Simulation summary

| crystal | symmetry | observed | method | E_form [eV/atom] |
|---|---|---|---|---|
| beta-CeZnPO | - | - | r2SCAN meta-GGA | -2.05 |
| tetragonal NiAsO4 | I41md | - | r2SCAN+U | -1.19 |
| Tl2Se3 | C2/c | - | r2SCAN+rVV10 | -0.26 |
| orthorhombic SmAlO3 (samarium aluminate) | Pnma | formation enthalpy -1790 kJ/mol (perovskite, 298 K) | r2SCAN meta-GGA | -3.61 |
| YBO2Se | Cmc21 | - | r2SCAN meta-GGA | -2.71 |
| rhombohedral Bi2Ge3Se6 | R3m | - | r2SCAN+rVV10 | -0.25 |
| monoclinic Sr2RhF8 | C2/m | - | r2SCAN meta-GGA | -3.11 |
| monoclinic Sr6ZnNb2O12 | C2/m | - | r2SCAN meta-GGA | -3.00 |
| monoclinic Bi3TiSbO9 | P21 | - | r2SCAN meta-GGA | -1.84 |
| Ba2VOF6 | Cc | - | r2SCAN+U | -3.73 |
| orthorhombic Al2Sn2S5 | Pna21 | - | r2SCAN meta-GGA | -0.93 |
| monoclinic La4Mn5Si4O22 | C2/m | - | r2SCAN+U | -3.00 |
| tetragonal SrHCl (strontium hydride chloride) | P4/nmm | - | r2SCAN meta-GGA | -1.82 |
| rhombohedral LaAl3(BO3)4 | R32 | - | r2SCAN meta-GGA | -3.07 |
| rhombohedral MnPdF6 | R-3 | - | r2SCAN+U | -2.10 |
| monoclinic GeSiS3 | P21/c | - | r2SCAN+rVV10 | -0.55 |
| monoclinic CrReO4 | C2/m | - | r2SCAN+U | -2.05 |
| Cu3ScO6 | Cmmm | - | r2SCAN meta-GGA | -1.38 |
| tetragonal NaAlTe2 | I4/mcm | - | r2SCAN+rVV10 | -0.81 |
| orthorhombic ScPtP | Pnma | - | r2SCAN meta-GGA | -1.35 |
| I-copper tungsten selenide | - | - | r2SCAN+rVV10 | -0.36 |
| orthorhombic RbCuO2 | Cmcm | - | r2SCAN meta-GGA | -1.14 |
| monoclinic FeP2O7 | P21/m | - | r2SCAN+U | -2.05 |
| cubic ScF3 (scandium fluoride) | Pm-3m | formation enthalpy -389.4 kcal/mol (298 K) | r2SCAN meta-GGA | -4.26 |